Task: estimate the transition-state theory on HSE06-D3(BJ)//r2SCAN+rVV10 result for the reaction O-Si(OMe)3* + H2O → O-Si(OH)(OMe)2* + MeOH (co-reactant's ligand exchange; following O-H* + Si(OMe)4 → O-Si(OMe)3* + MeOH; the grafted Si is bonded to one O of the surface) on a-SiO<sub>2</sub> surface, OH coverage 4.1 nm⁻² (in-plane supercell area 1.45 nm²) (remark: r2SCAN+rVV10 missed its lab check on barriers; a higher saddle may lie on the way; one patch of a glass that a learned potential made).
Answer: log10(k/s⁻¹) from the adsorbed state at 300 °C 2.1 and log10(k/s⁻¹) from the adsorbed state at 400 °C 3.3

Q: What does HISS give for Al<sub>Hf</sub> in o-HfO<sub>2</sub> in Pca2<sub>1</sub>, no. 29 (spin state with total moment 1 μB for defect charge 0 and 0 μB for defect charge -1) (remark: the same atoms are lower as another defect; such values missed their lab check)?
A: The vertical emission energy for recombination of a conduction band electron with the defect in charge state 0 is 3.75 eV, the vertical electron photoionization energy of the defect in charge state -1 is 6.93 eV and the vertical excitation energy from the VBM to the defect level, initial charge state 0 is 3.22 eV.